compound & system & theory & remark & result \\
\hline
amorphous InGaZnO$_4$ surface model (OH coverage = 6.9 nm⁻²) & band of the bend of OH bonded to Ga and In (the 2nd highest in wavenumber of 4 such; one mode per cell) at the reacting site after the step O-H* + O-WF5* → (O)2WF4* + HF (earlier: WF6 binds at O-H and loses F as HF), cell area 1.2 nm² & r²SCAN+rVV10 & such values missed their lab check in r2SCAN+rVV10; one small patch, and a learned potential made the glass; the product may have lower forms & band position (harmonic approximation) 1063 cm^-1; harmonic wavenumber after deuteration (H → D) 790 cm^-1 \\
(101) surface of α-cristobalite SiO$_2$ with 4.9 Q³ silanols/nm² & band of the twist of CH2 bonded to C and N (one mode per cell) at the reacting site before the step O-Hf(NEtMe)(OH)2* + H2O → O-Hf(OH)3* + HNEtMe (earlier: Hf(NEtMe)4 binds at O-H and loses NEtMe as HNEtMe, then H2O replaces the grafted group's NEtMe with OH, releasing HNEtMe (twice)), cell area 1.6 nm² & r²SCAN+rVV10 & such values missed their lab check in r2SCAN+rVV10 & band position (harmonic approximation) 1339 cm^-1 \\
β-Si$_3$N$_4$(0001) (NH$_2$: 6.0 nm⁻², NH: 6.0 nm⁻²) & band of the antisymmetric Hf-N stretch of NH2 bonded to Hf (2 modes per cell) at the reacting site after the step N-HfCl(NH2)2* + NH3 → N-Hf(NH2)3* + HCl (earlier: HfCl4 binds at N-H and loses Cl as HCl, then NH3 replaces the grafted group's Cl with NH2, releasing HCl (twice)), cell area 1.5 nm² & r²SCAN+rVV10 & such values missed their lab check in r2SCAN+rVV10; the product may have lower forms; less sure, as it couples to atoms that were held & intensity-weighted average harmonic wavenumber 517 cm^-1 \\
clean (2 × 1) Si(001) surface & band of the twist of SiH2 bonded to Cl and Ge (one mode per cell) at the reacting site after the step SiH3Cl(g) → SiH2Cl* + H* (at neighbouring atoms of two dimers in one row (bare Si and bare Ge)), cell area 2.4 nm² & r²SCAN+rVV10 & the product may have lower forms & band position (harmonic approximation) 676 cm^-1; harmonic wavenumber after deuteration (H → D) 487 cm^-1 \\
4H-SiC & Mg-on-Si substitution, 4H polytype, charge +1, C3v symmetry, local vibrational mode: the highest of 3, mostly of atoms other than the defect's Mg, 2-fold degenerate, in a phonon gap & PBEsol at r²SCAN's lattice & its lab check passed, but had no case like this & harmonic wavenumber ν̃ 651 cm^-1 \\
wurtzite GaN & pair made of F at an interstitial site and a Sn-on-Ga substitution, charge 0, Cs symmetry, local vibrational mode: the 3rd highest of 6, mostly of atoms other than the defect's F & r2SCAN meta-GGA & may lie within the host's longitudinal optical band & harmonic wavenumber ν̃ 785 cm^-1; harmonic vibrational frequency with one ¹⁴N atom 2.35 Å from the defect's F replaced by ¹⁵N 765 cm^-1 \\
clean (111) surface of iridium & gain peak (mostly the Si-H stretch of SiH bonded to three Ir) in the infrared difference spectrum (after less before, reacting groups only, field normal to the surface, 20 cm-1 line width) of the step SiH3* → SiH2* + H* (earlier: SiH4 dissociates at its bond to H), cell area 1.0 nm² & r²SCAN+rVV10 & such values missed their lab check in r2SCAN+rVV10; one H had left the Si atom beforehand, which the equation doesn't show; the product may have lower forms & band position (harmonic approximation) 2222 cm^-1 \\
bare Ru(0001) & band of the bend of CH bonded to two C, Pt and Ru (the highest in wavenumber of 8 such; one mode per cell) at the reacting site after the step Pt(MeCp)Me3 → C9H15Pt* + H* (Pt(MeCp)Me3 dissociates at a C-H bond of the ring's methyl), 1.0 nm² cell & r²SCAN+rVV10 & such values missed their lab check in r2SCAN+rVV10; the product may have lower forms & band position (harmonic approximation) 1399 cm^-1 \\
hydroxyl-covered (0001) face of alpha-Al$_2$O$_3$ with 15.3 bridged OH groups/nm² & band of the bend of OH bonded to two Al (the lower in wavenumber of 2 such; 2 modes per cell) at the reacting site before the step O-H* + Ru(EtCp)2 → O-Ru(EtCp)* + EtCpH, cell area 1.4 nm² & rev-vdW-DF2 & such values missed their lab check in r2SCAN+rVV10; less sure, as it couples to atoms that were held & intensity-weighted average harmonic wavenumber 773 cm^-1 \\
clean (111) surface of rhodium & band of the in-plane vibration of H bonded to three Rh (the lower in wavenumber of 2 such; one mode per cell) at the reacting site before the step Cl* + H* → HCl (earlier: HCl dissociates at a bond to H), cell area 1.0 nm² & rev-vdW-DF2 & such values missed their lab check in r2SCAN+rVV10 & band position (harmonic approximation) 717 cm^-1 \\